Simulation summary

| formula | symmetry | case | method | remark | work function φ [eV] |
|---|---|---|---|---|---|
| Cu$_{6}$Zn | R$\bar{3}$ | (10$\bar{1}$1) surface, 4.2 Å film | r2SCAN | - | 4.22 |
| Ti$_{2}$N | P$\bar{3}$1m | (10$\bar{1}$1) surface, 9.7 Å film | r2SCAN+D3(BJ) | - | 2.98 |
| Sc6SiS5 | C2/m | (010) surface, 5.5 Å film | EV93 | - | 2.41 |
| CaAg2Ga | R-3m | (10-10) surface, 3.9 Å film | HSE06 | - | 3.30 |
| TaTe$_{2}$ | - | Ta-site vanadium in a sheet, 1 in 12 | PBEsol | - | 4.96 |
| Ni$_{3}$Cu | P4/mmm | (110) surface, 8.7 Å film | HSE06 | doubtful: the run may have ended in a false, metastable or unconverged electronic or spin state | 4.31 |
| CoAuSn$_{6}$ | R$\bar{3}$ | (10$\bar{1}$0) surface, 9.1 Å film | PBEsol | doubtful: the cells may differ in a second way, such as a distortion that only some of them made, so their differences needn't come from the stated change | 4.09 |
| Co$_{4}$Cu | R$\bar{3}$m | (10$\bar{1}$1) surface, 8.5 Å film | r2SCAN | - | 4.47 |
| Cu8In | I4/mmm | (110) surface, 11.0 Å film | rev-vdW-DF2 | - | 4.69 |
| Ta$_{3}$WSe$_{8}$ | - | neutral Se vacancy (site 3 of 4) in a sheet, 36-atom cell | r2SCAN+SOC | doubtful: a label or description may not fit the structure that was computed | 5.50 |
| YNi$_{4}$Sb$_{2}$ | P4$_{2}$/mnm | (100) surface, 7.4 Å film | r2SCAN+rVV10 | - | 4.62 |
| CrTiCN | P4mm | (100) surface, 10.3 Å film | PBEsol | - | 4.18 |
| Co$_{3}$AgCu$_{2}$ | P3m1 | (11$\bar{2}$0) surface, 5.1 Å film | HSE06 | doubtful: the run may have ended in a false, metastable or unconverged electronic or spin state | 4.17 |
| HfPtSi | P21/m | (010) surface, 7.8 Å film | r2SCAN | - | 4.55 |
| Co$_{7}$Ni$_{2}$ | P$\bar{3}$1m | (11$\bar{2}$0) surface, 8.5 Å film | r2SCAN | - | 4.54 |
| Mg$_{2}$Rh$_{3}$Ge$_{2}$ | R$\bar{3}$m | (10$\bar{1}$1) surface, 3.6 Å film | r2SCAN+SOC | - | 3.78 |
| Sr$_{2}$Sn$_{2}$Bi | Cmmm | (110) surface, 4.4 Å film | r2SCAN+SOC | - | 3.31 |
| Ta$_{5}$W$_{4}$Pt | P4/mmm | (101) surface, 12.7 Å film | HSE12 | - | 3.89 |
| Ba$_{2}$PtGa | R3m | (11$\bar{2}$0) surface, 6.7 Å film | rev-vdW-DF2 | - | 2.65 |
| Mg$_{4}$LaIr$_{2}$ | P4$_{2}$/mnm | (100) surface, 8.4 Å film | vdW-DF-C09 | - | 3.36 |
| Hf2WTiC4 | R3m | (11-20) surface, 4.7 Å film | HSE06 | - | 3.95 |
| BaPt$_{2}$Zn$_{4}$ | - | slab cut parallel to the (100) plane, about 8 Å thick (on the ordered crystal's own axes) | HSE06 | - | 3.79 |
| CrNi$_{5}$ | P$\bar{6}$2m | (10$\bar{1}$0) surface, 7.4 Å film | PBEsol | - | 4.84 |
| TaWMo$_{2}$P$_{4}$ | P3m1 | (11$\bar{2}$0) surface, 4.8 Å film | vdW-DF3-opt1 | - | 4.79 |